DFT results

Within r²SCAN, N on Si's site at the C core of the basal 90° Shockley partial in SiC (space group P63mc) (4H polytype, Burgers vector 1/3⟨1-100⟩, line along ⟨11-20⟩, glide plane (0001), core structure: glide set, with the single-period reconstruction, one defect per 12.3 Å of line) (remark: not checked against measurements) is found to have a Fermi level above the bulk VBM at which the defect at the core changes between charge states +1 and 0 of 1.21 eV, a Fermi level above the bulk VBM at which the defect at the core changes between charge states 0 and -1 of 1.76 eV, a (+1/0) transition level above the bulk valence band maximum for the defect in bulk material of 1.33 eV and a (0/-1) transition level above the bulk valence band maximum for the defect in bulk material of 1.83 eV.
The reaction PHC(CH3)3* → PH2* + CH2C(CH3)2(g) (β-hydride elimination; the group's β H atom goes to the P atom that bore the alkyl) at the two atoms of one dimer (Si-PHC(CH3)3 and Si-H) on Si(001)-(2×1) with all other surface sites capped by H (in-plane supercell area 2.36 nm²) was studied in ωB97M-V//r2SCAN+rVV10 (remark: not checked against measurements), where its ΔE_rxn (separated products) equals 1.22 eV, its reaction energy to the adsorbed products, before desorption equals 0.89 eV and its energy cost of desorbing the gaseous product from the surface equals 0.34 eV.
Within HSE06 on r2SCAN geometries, GaAlAs2 (P-4m2) with Cd on 6.25% of the Al sites (6.8×10²⁰ cm⁻³) (ordered alloy, periodic array of neutral dopants, at the undoped r2SCAN lattice, no spin-orbit coupling) (remark: not checked against measurements) is found to have a cell volume times rms matrix element of the dopant potential between valence states separated by 0.55 Å⁻¹ and lying 0.21 eV from the band edge of 4 eV Å³.
Os diffusion by exchange with a vacancy in silver (space group Fm-3m, #225) (substituting for Ag, as a complex with a vacant Ag site) was studied in PBEsol on r2SCAN geometries (remark: the same calculation in r2SCAN missed its lab check on differences between solutes), where its intrinsic diffusion activation energy (equilibrium vacancies) equals 2.65 eV and its diffusion activation energy at constant vacancy concentration equals 1.66 eV.
Within r²SCAN, interstitial Pt diffusion in iridium monosilicide (space group Pnma, #62) (lattice constants ordered as b < a < c) is found to have a QTAIM (Bader) net atomic charge of Pt at the saddle point of -1.12 e, a m_Pt at the TS of 0 μB, a V_rel (saddle point) of 18.4 Å^3, a nearest platinum-silicon distance at the transition state of 2.24 angstrom and a nearest platinum-iridium distance at the transition state of 2.58 angstrom.
Co/Si-terminated CoSi2(110) with adsorbed CH2CC was studied in rev-vdW-DF2, where its q_Bader(ads) equals -1.48 e, its work function shift on adsorption at 1 adsorbate per 1.21 nm² equals -0.21 eV and its highest harmonic vibrational frequency of the adsorbate equals 3009 1/cm.
Interstitial C in monoclinic ZrO2 (space group P21/c) (net spin 0 μB at charge 0 and 1 μB at charge -1, in a metastable form at charge 0) was studied in r²SCAN (remark: one charge is never the lowest (negative U); such values missed their lab check), where its Franck–Condon relaxation energy in charge state 0 after a vertical transition from charge state -1 equals 1.38 eV, its Huang–Rhys factor in charge state 0, starting from the geometry of charge state -1 equals 37, its effective phonon energy at charge 0, 0/-1 configuration coordinate equals 32 meV, its Franck–Condon relaxation energy in charge state -1 after a vertical transition from charge state 0 equals 1.29 eV, its Huang–Rhys factor in charge state -1, starting from the geometry of charge state 0 equals 30 and its effective phonon energy at charge -1, 0/-1 configuration coordinate equals 38 meV.
Within rev-vdW-DF2 on r2SCAN+rVV10 geometries, one N2 molecule in amorphous-phase GeS2 (guest in the most stable position of one cell, its centre 3.32 Å from the nearest atom of the empty glass, nearest guest–host pair N–S at 3.13 Å) (remark: not checked against measurements; a learned potential made the glass) is found to have an incorporation energy relative to the isolated gas species (negative if bound) of -0.19 eV.